Relaxed structures from a DFT study of these cases:
- cleavage on the (010) plane of TiSi (Pnma); FeB-type structure, axes b < c < a
- the (010) surface of TiSi (Pnma); FeB-type structure, axes b < c < a, cut between atomic planes 1.82 Å apart, with Ti and Si outermost on both sides

They can include metastable forms, forms that only their symmetry keeps from distorting, and reference structures, such as a clean host or a free molecule. Many lattices were held, and may come from another functional. Learned potentials proposed many of the starting structures, and made any amorphous part.

A slab (20 Si and 20 Ti atoms), relaxed in r2SCAN with the first 12 atoms held:
40
Lattice="4.9889 0 0 0 6.5076 0 0 0 30.7" pbc="T T F"
Si 3.216 0.286 13.514
Ti 0.641 1.145 13.514
Si 4.267 3.54 13.514
Ti 1.854 4.399 13.514
Ti 3.135 2.109 15.331
Si 0.722 2.968 15.331
Ti 4.348 5.363 15.331
Si 1.773 6.222 15.331
Si 3.216 0.286 17.147
Ti 0.641 1.145 17.147
Si 4.267 3.54 17.147
Ti 1.854 4.399 17.147
Si 4.335 3.62 6.221
Ti 1.879 4.339 6.516
Si 0.64 2.781 7.981
Si 1.782 6.35 7.951
Ti 3.089 2.18 8.143
Ti 4.347 5.334 8.144
Ti 1.833 4.413 9.848
Si 3.184 0.273 9.865
Ti 0.62 1.139 9.909
Si 4.287 3.533 9.908
Ti 3.128 2.097 11.696
Si 0.726 2.974 11.702
Ti 4.336 5.365 11.708
Si 1.772 6.21 11.7
Ti 3.147 2.111 18.953
Si 0.722 2.956 18.961
Ti 4.356 5.351 18.965
Si 1.768 6.227 18.959
Si 3.197 0.279 20.754
Ti 0.662 1.16 20.813
Si 4.299 3.527 20.796
Ti 1.874 4.392 20.752
Ti 3.137 2.081 22.517
Ti 4.394 5.434 22.518
Si 0.712 3.097 22.71
Si 1.854 6.034 22.68
Ti 0.616 1.085 24.145
Si 3.149 0.366 24.44

A slab (20 Si and 20 Ti atoms), relaxed in r2SCAN with the first 12 atoms held:
40
Lattice="4.9889 0 0 0 6.5076 0 0 0 30.7" pbc="T T F"
Si 3.216 0.286 13.514
Ti 0.641 1.145 13.514
Si 4.267 3.54 13.514
Ti 1.854 4.399 13.514
Ti 3.135 2.109 15.331
Si 0.722 2.968 15.331
Ti 4.348 5.363 15.331
Si 1.773 6.222 15.331
Si 3.216 0.286 17.147
Ti 0.641 1.145 17.147
Si 4.267 3.54 17.147
Ti 1.854 4.399 17.147
Si 4.347 3.522 6.18
Ti 1.857 4.32 6.431
Ti 0.334 1.083 6.566
Si 1.892 6.261 7.957
Ti 3.122 2.139 8.068
Si 0.701 2.967 8.117
Ti 4.405 5.359 8.085
Si 3.207 0.281 9.872
Ti 0.647 1.128 9.888
Si 4.253 3.555 9.899
Ti 1.838 4.417 9.888
Ti 3.136 2.1 11.696
Si 0.722 2.966 11.703
Ti 4.357 5.367 11.693
Si 1.783 6.225 11.707
Ti 3.131 2.103 18.959
Si 0.72 2.972 18.964
Ti 4.33 5.362 18.965
Si 1.757 6.223 18.969
Si 3.165 0.283 20.777
Ti 0.598 1.15 20.802
Si 4.289 3.529 20.778
Ti 1.871 4.399 20.818
Ti 3.053 2.149 22.521
Ti 4.343 5.357 22.493
Si 0.561 2.982 22.699
Si 1.819 6.271 22.716
Si 3.49 0.409 24.236

A slab (20 Si and 20 Ti atoms), relaxed in r2SCAN with the first 12 atoms held:
40
Lattice="4.9889 0 0 0 6.5076 0 0 0 30.7" pbc="T T F"
Si 3.216 0.286 13.514
Ti 0.641 1.145 13.514
Si 4.267 3.54 13.514
Ti 1.854 4.399 13.514
Ti 3.135 2.109 15.331
Si 0.722 2.968 15.331
Ti 4.348 5.363 15.331
Si 1.773 6.222 15.331
Si 3.216 0.286 17.147
Ti 0.641 1.145 17.147
Si 4.267 3.54 17.147
Ti 1.854 4.399 17.147
Si 4.334 3.523 6.178
Ti 1.843 4.325 6.43
Ti 0.315 1.077 6.566
Si 1.885 6.264 7.955
Ti 3.113 2.14 8.067
Si 0.691 2.966 8.113
Ti 4.397 5.359 8.084
Si 3.2 0.283 9.871
Ti 0.641 1.128 9.886
Si 4.247 3.554 9.898
Ti 1.832 4.417 9.883
Ti 3.132 2.101 11.698
Si 0.719 2.966 11.701
Ti 4.353 5.367 11.691
Si 1.778 6.224 11.706
Ti 3.143 2.112 18.946
Si 0.721 2.965 18.974
Ti 4.345 5.344 18.97
Si 1.763 6.222 18.957
Si 3.204 0.299 20.728
Ti 0.652 1.16 20.816
Si 4.278 3.505 20.812
Ti 1.866 4.396 20.818
Ti 4.45 5.444 22.444
Ti 3.127 2.013 22.569
Si 1.987 6.139 22.677
Si 0.677 3.158 22.765
Si 0.455 1.048 23.647

A slab (20 Si and 20 Ti atoms), relaxed in r2SCAN with the first 8 atoms held:
40
Lattice="4.9889 0 0 0 6.5076 0 0 0 28.8" pbc="T T F"
Ti 3.135 2.109 13.514
Si 0.721 2.968 13.514
Ti 4.348 5.363 13.514
Si 1.772 6.222 13.514
Si 3.216 0.286 15.331
Ti 0.64 1.145 15.331
Si 4.267 3.54 15.331
Ti 1.854 4.399 15.331
Si 0.543 3.015 6.153
Si 1.951 6.269 6.153
Ti 3.061 2.134 6.423
Ti 4.422 5.388 6.423
Ti 0.619 1.156 8.014
Ti 1.875 4.41 8.014
Si 3.201 0.286 8.094
Si 4.281 3.54 8.094
Ti 3.142 2.106 9.89
Si 0.732 2.969 9.882
Ti 4.341 5.359 9.89
Si 1.762 6.223 9.882
Si 3.208 0.283 11.704
Ti 0.631 1.144 11.698
Si 4.275 3.537 11.704
Ti 1.862 4.398 11.698
Ti 3.126 2.11 17.147
Si 0.713 2.971 17.141
Ti 4.357 5.364 17.147
Si 1.781 6.225 17.141
Si 3.227 0.285 18.963
Ti 0.648 1.149 18.955
Si 4.256 3.539 18.963
Ti 1.846 4.402 18.955
Ti 3.114 2.098 20.831
Si 0.707 2.968 20.751
Ti 4.369 5.352 20.831
Si 1.787 6.222 20.751
Ti 0.567 1.12 22.422
Ti 1.927 4.374 22.422
Si 3.038 0.239 22.692
Si 4.445 3.493 22.692
